First-principles data

ZrSeTe, I substituting for Se in a sheet, 1 in 12 | PET-MAD-S 1.6 (machine-learned potential) | ΔE<sub>sub</sub> 0.10 eV
BaPdAg<sub>2</sub>In<sub>4</sub> (R-3m), Cu-on-Pd substitution (Cu<sub>Pd</sub>), substituted fraction x = 1/4 | r2SCAN+rVV10 | ΔE<sub>sub</sub> 1.33 eV
TiTaWMo (F-43m), Cr-on-Mo substitution (Cr<sub>Mo</sub>), substituted fraction x = 1/8 | r2SCAN meta-GGA | ΔE<sub>sub</sub> 0.27 eV
ordered Mg<sub>0.375</sub>Zn<sub>0.625</sub>Se<sub>0.5</sub>Te<sub>0.5</sub> (Pm), Br-on-Te substitution (Br<sub>Te</sub>) (site 3 of 4), substituted fraction x = 1/8 | DFT (PBEsol) | ΔE<sub>sub</sub> 0.55 eV
Sr<sub>4</sub>BiTe<sub>3</sub> (Pm-3m), I-on-Te substitution (I<sub>Te</sub>), substituted fraction x = 1/12 | PET-MAD-S 1.6 (machine-learned potential) | ΔE<sub>sub</sub> -0.82 eV
L12 TiRh<sub>3</sub>, Cu-on-Rh substitution (Cu<sub>Rh</sub>), substituted fraction x = 1/24 | r2SCAN meta-GGA | ΔE<sub>sub</sub> 0.50 eV
LaAg<sub>2</sub>Al<sub>2</sub> (Cmme), Li-on-Ag substitution (Li<sub>Ag</sub>) (4-fold site), substituted fraction x = 1/12 | HSE06 hybrid DFT | ΔE<sub>sub</sub> 0.43 eV
YAuOSe (Cmme), S-on-O substitution (S<sub>O</sub>), substituted fraction x = 1/8 | SevenNet-l3i5 (machine-learned potential) | ΔE<sub>sub</sub> 3.91 eV
full-Heusler Co<sub>2</sub>FeAl, Ag-on-Fe substitution (Ag<sub>Fe</sub>), substituted fraction x = 1/8 | DFT (PBEsol) | ΔE<sub>sub</sub> 1.85 eV
pyroxene-type BiGaO<sub>3</sub>, Cd-on-Bi substitution (Cd<sub>Bi</sub>), substituted fraction x = 1/8 | HSE06 hybrid DFT (remark: doubtful: it includes the strain energy of another functional's geometry) | ΔE<sub>sub</sub> 2.20 eV
B<sub>6</sub>C (R-3m), Ga-on-C substitution (Ga<sub>C</sub>), substituted fraction x = 1/8 | r2SCAN+D3(BJ)-ATM | ΔE<sub>sub</sub> 0.79 eV
AuCu3Zn4 (P4/mmm), In substituting for Zn, 1 in 16 | HSE06 hybrid DFT (remark: doubtful: it relaxed to a cell whose proportions differ from the given one's by over 8%) | ΔE<sub>sub</sub> 0.28 eV
Mg2CdS2Se (Cmc21), Au substituting for Mg, 1 in 12 | SevenNet-l3i5 (machine-learned potential) | ΔE<sub>sub</sub> 3.34 eV
PdAg<sub>5</sub> (Cmmm), Ni-on-Pd substitution (Ni<sub>Pd</sub>), substituted fraction x = 1/6 | DFT (PBEsol) | ΔE<sub>sub</sub> 0.97 eV
Pb<sub>3</sub>SnSe<sub>2</sub>Te<sub>2</sub> (P4mm), Li-on-Sn substitution (Li<sub>Sn</sub>), substituted fraction x = 1/4 | HSE06 hybrid DFT (remark: doubtful: it includes the strain energy of another functional's geometry) | ΔE<sub>sub</sub> -0.99 eV
MgIn<sub>2</sub>Ga<sub>9</sub> (P4/mmm), Pb-on-In substitution (Pb<sub>In</sub>), substituted fraction x = 1/8 | DFT-LDA (remark: doubtful: it includes the strain energy of another functional's geometry) | ΔE<sub>sub</sub> 0.07 eV
WCo (P6<sub>3</sub>/mmc), Ni-on-Co substitution (Ni<sub>Co</sub>), substituted fraction x = 1/18 | rev-vdW-DF2 (remark: doubtful: it includes the strain energy of another functional's geometry) | ΔE<sub>sub</sub> 0.14 eV
SnZnCrSe4 (Imma), Ge substituting for Sn, 1 in 4 | r2SCAN+rVV10 (remark: doubtful: it includes the strain energy of another functional's geometry) | ΔE<sub>sub</sub> 0.30 eV
CoPdAs6 (C2/m), P substituting for As (site 3 of 4), 1 in 24 | HSE06 hybrid DFT | ΔE<sub>sub</sub> 0.01 eV
ordered Hf<sub>0.75</sub>Ti<sub>0.25</sub>SeTe (P3m1), Ta-on-Hf substitution (Ta<sub>Hf</sub>) (next to 3 Se and 3 Te), substituted fraction x = 1/9 | rMS-RPBEl (remark: doubtful: it includes the strain energy of another functional's geometry) | ΔE<sub>sub</sub> 1.95 eV
KCd<sub>2</sub>Zn<sub>2</sub>As<sub>3</sub> (R-3m), Se-on-As substitution (Se<sub>As</sub>) (4-fold site), substituted fraction x = 1/12 | optB86b-vdW (remark: doubtful: it includes the strain energy of another functional's geometry) | ΔE<sub>sub</sub> -0.43 eV
LuAlB<sub>2</sub>O<sub>6</sub> (R-3), N-on-O substitution (N<sub>O</sub>), substituted fraction x = 1/24 | r2SCAN meta-GGA | ΔE<sub>sub</sub> 5.13 eV
LaRhAgGa2 (Cmme), Au substituting for Ag, 1 in 6 | OFR2 (remark: doubtful: it includes the strain energy of another functional's geometry) | ΔE<sub>sub</sub> -0.91 eV
Cu2Al3 (P-3m1), Ir substituting for Cu, 1 in 12 | BLYP (remark: doubtful: it includes the strain energy of another functional's geometry) | ΔE<sub>sub</sub> -2.75 eV